DFT results

compound  symmetry  functional  largest site-resolved magnetic moment [μ_B]  saturation magnetization [T]  energy of the lowest non-ferromagnetic order relative to the ferromagnetic state [meV per magnetic atom]
MnRh2O4  Fd-3m  r2SCAN+U  4.04  0.00  -10